{"compound": "α-quartz SiO2(10-10) with 7.6 vicinal silanols per nm², after replacing 5.3 OH per nm² by Cl", "system": "reaction OH(surface) + 1/2 Cl2(g) → Cl(surface) + 1/2 O2(g) + 1/2 H2(g), A = 1.31 nm² per surface cell", "method": "RPBE//r2SCAN+rVV10", "remark": "not checked against measurements", "mean reaction energy (from zero up to this coverage) [eV]": 1.94}
{"compound": "initially bare Rh(111), after adsorbing 16.1 F per nm²", "system": "reaction 1/2 F2(g) → F(surface), 0.75 nm² cell", "method": "RPBE//r2SCAN+rVV10", "remark": "r2SCAN+rVV10 missed its lab check; a rebuilt layer, which a real surface needn't reach; r2SCAN+rVV10's magnetism here may be an artefact", "mean reaction energy (from zero up to this coverage) [eV]": -1.84, "mean reaction energy (from 12.1 per nm² up to this coverage) [eV]": -1.51}
{"compound": "Ge(100)-(2×1) with each dimer capped by two Cl, one per atom, plus 6.3 adsorbed O per nm²", "system": "reaction H2O(g) → O(surface) + H2(g), A = 1.28 nm² per surface cell", "method": "r2SCAN+rVV10", "remark": "this method missed its lab check on metals; a rebuilt layer, which a real surface needn't reach", "mean reaction energy (from zero up to this coverage) [eV]": -0.04}
{"compound": "hydroxylated m-ZrO2 (001) surface, bridging OH density 7.5 nm⁻², following replacement of 1.9 OH nm⁻² by F", "system": "reaction OH(surface) + HF(g) → F(surface) + H2O(g), A = 1.07 nm² per surface cell", "method": "r2SCAN+rVV10", "remark": "not checked against measurements", "mean reaction energy (from zero up to this coverage) [eV]": -0.49, "mean reaction energy (from 0.9 per nm² up to this coverage) [eV]": -0.49}
{"compound": "initially clean Au(111) after adsorption of 1.1 O atoms per nm²", "system": "reaction 1/2 O2(g) → O(surface), A = 0.87 nm² per surface cell", "method": "r2SCAN+rVV10", "remark": "this method missed its lab check", "mean reaction energy (from zero up to this coverage) [eV]": -0.20}
{"compound": "initially clean Ru(10-10) after adsorption of 13.1 H atoms per nm²", "system": "reaction H(g) → H(surface), A = 0.92 nm² per surface cell", "method": "r2SCAN+rVV10", "remark": "this method missed its lab check; r2SCAN+rVV10's magnetism here may be an artefact", "mean reaction energy (from zero up to this coverage) [eV]": -2.95}
{"compound": "initially bare α-MoO3(010), after replacing 0.8 O per nm² by S", "system": "reaction O(surface) + 1/2 S2(g) → S(surface) + 1/2 O2(g), A = 1.29 nm² per surface cell", "method": "HSE06//r2SCAN+rVV10", "remark": "not checked against measurements; the slab may be too thin", "mean reaction energy (from zero up to this coverage) [eV]": 1.62}
{"compound": "O-modified Cl:Si0.5Ge0.5(100)-(2×1) (6.5 O adsorbed per nm², initially one Cl per dimer atom)", "system": "reaction H2O(g) → O(surface) + H2(g), A = 1.23 nm² per surface cell", "method": "r2SCAN+rVV10", "remark": "this method missed its lab check on metals; a rebuilt layer, which a real surface needn't reach; one random arrangement of the alloy", "mean reaction energy (from zero up to this coverage) [eV]": -1.64}
{"compound": "reconstructed clean C54-TiSi2(001) after adsorption of 7.7 O per nm²", "system": "reaction O(g) → O(surface), A = 1.57 nm² per surface cell", "method": "r2SCAN+rVV10", "remark": "not checked against measurements; a rebuilt layer, which a real surface needn't reach", "mean reaction energy (from zero up to this coverage) [eV]": -7.06}
{"compound": "partially F-substituted Si(100)-(2×1):Br (one Br per dimer atom, 5.1 Br nm⁻² exchanged for F)", "system": "reaction Br(surface) + HF(g) → F(surface) + HBr(g), A = 1.18 nm² per surface cell", "method": "r2SCAN+rVV10", "remark": "this method missed its lab check on metals", "mean reaction energy (from zero up to this coverage) [eV]": -0.13, "mean reaction energy (from 3.4 per nm² up to this coverage) [eV]": -0.08}
{"compound": "initially clean Ir(100) after adsorption of 13.6 O atoms per nm²", "system": "reaction 1/2 O2(g) → O(surface), A = 1.18 nm² per surface cell", "method": "rev-vdW-DF2//r2SCAN+rVV10", "remark": "r2SCAN+rVV10 missed its lab check", "mean reaction energy (from zero up to this coverage) [eV]": -1.72, "mean reaction energy (from 10.2 per nm² up to this coverage) [eV]": -1.41}
{"compound": "restructured a-HfO2 with F after substituting 2 F for each of 2.5 O atoms per nm²", "system": "reaction O(surface) + 2 HF(g) → 2 F(surface) + H2O(g), A = 1.20 nm² per surface cell", "method": "rev-vdW-DF2//r2SCAN+rVV10", "remark": "not checked against measurements; a rebuilt layer, which a real surface needn't reach; one patch of a glass that a learned potential made; the slab may be too thin", "mean reaction energy (from 1.7 per nm² up to this coverage) [eV]": -1.20}
{"compound": "(000-1) face of 4H-SiC with one H on each top C atom, after adsorbing 6.1 O atoms per nm²", "system": "reaction H2O(g) → O(surface) + H2(g), A = 0.98 nm² per surface cell", "method": "HSE06//r2SCAN+rVV10", "remark": "r2SCAN+rVV10 missed its lab check on metals; a rebuilt layer, which a real surface needn't reach; on the hexagonally stacked one of this polytype's two terraces; this coverage is unstable against its neighbours, or a lower structure was missed", "mean reaction energy (from zero up to this coverage) [eV]": 0.37}
{"compound": "tetragonal SrTiO3(001) with TiO2 termination, initially bare, after uptake of 14.9 HF/nm²", "system": "reaction HF(g) → HF(surface, split or whole), A = 1.21 nm² per surface cell", "method": "RPBE//r2SCAN+rVV10", "remark": "not checked against measurements; a rebuilt layer, which a real surface needn't reach", "mean reaction energy (from zero up to this coverage) [eV]": -1.06, "mean reaction energy (from 9.9 per nm² up to this coverage) [eV]": -0.83}
{"compound": "initially unpassivated InP(110) with bromine adsorbed to an areal density of 8.2 atoms/nm²", "system": "reaction HBr(g) → Br(surface) + 1/2 H2(g), A = 1.47 nm² per surface cell", "method": "HSE06//r2SCAN+rVV10", "remark": "r2SCAN+rVV10 missed its lab check on metals; a rebuilt layer, which a real surface needn't reach", "mean reaction energy (from zero up to this coverage) [eV]": -0.71}
{"compound": "F-terminated bixbyite Y2O3(111) (fluorinated, 3.1 bridging F nm⁻²) with an additional 2.1 HF nm⁻² adsorbed", "system": "reaction HF(g) → HF(surface, split or whole), A = 1.94 nm² per surface cell", "method": "RPBE//r2SCAN+rVV10", "remark": "not checked against measurements", "mean reaction energy (from zero up to this coverage) [eV]": -1.64, "mean reaction energy (from 1.0 per nm² up to this coverage) [eV]": -1.57}